DFT results

compound  space group  functional  result
BKNa2P2  #139  PBEsol  calculated direct gap E_g,dir 1.744 eV
ordered Cd0.4Mg0.6S0.6Se0.4  #44  HSE06  calculated direct gap E_g,dir 2.803 eV; hole effective mass (harmonic mean over directions) 0.547 m_0